| compound | space group | system | method | remark | result |
|---|---|---|---|---|---|
| AuAlSeS | #8 | - | HISS | - | B_0 82 GPa |
| Sc2C | #166 | neutral Sc vacancy defect (Vac_Sc), 36-atom cell, Sc-rich | HSE | doubtful: it includes the strain energy of another functional's geometry | formation enthalpy 4.60 eV |
| Nb2Pd | #140 | - | PET-MAD-S 1.6 (machine-learned potential) | - | volume per atom 17.5 Å3/atom |
| La4Br5Cl (010) | #12 | 4.0 Å film | r²SCAN | - | CBM depth below vacuum 2.06 eV |
| BaYNO | #29 | - | HSE | - | calculated E_gap 2.87 eV |
| Sc3In2Se6 | - | slab model of the (010) surface, about 12 Å thick (on the ordered crystal's own axes) | vdW-DF3-opt2 | - | electronic density of states near the Fermi level (within about 0.2 eV) 0.321 states/eV per atom |
| VCoSi | F-43m | - | GGA-PBEsol | doubtful | relative permittivity ε_r (electronic contribution, averaged over directions) 28.16; directionally averaged long-wavelength refractive index 5.306 |
| Y5Sn3 | I4/mcm | (101) surface, 10.8 Å film | LDA | - | work function φ 3.60 eV |
| Cu2ZnSnS4 | #121 | Nb substituting for Cu (Nb_Cu), 1 in 10 | TM | doubtful: the moment doesn't fit the electron count, so bands are partly filled on this k-mesh | calculated E_gap (HOMO-LUMO) 0.000 eV |
| VRh | #123 | W substituting for vanadium (W_V), 1 in 16 | HISS | - | electronic density of states near the Fermi level (within about 0.4 eV) 0.688 states/eV per atom |
| CdHgZn2Se4 | #25 | neutral Zn vacancy defect (Vac_Zn), 32-atom cell, from the pure elements | GGA-PBEsol | - | formation enthalpy 2.97 eV |
| VW2Si6 | Immm | (010) surface, 7.8 Å film | r²SCAN+rVV10 | - | electronic density of states near the Fermi level (within about 0.2 eV) 0.719 states/eV per atom |